Computed values

compound, symmetry, system, method, calculated energy gap between occupied and unoccupied states [eV]
HfSn2S5Se, "P3m1, No. 156", "neutral Hf_i center, 36-atom cell", r²SCAN+D3(BJ), 0.000
As3P, "R-3m, No. 166", "Si_P center, 1 in 8", PBEsol+D3(BJ), 0.000
In5PAs4, Cm, "neutral In vacancy (site 2 of 5), 30-atom cell", HSEsol, 0.000
CdZnSSe, P3m1, "Cl substituting for S (next to 3 Cd and 1 Zn), 1 in 8", DFT (PBE), 0.000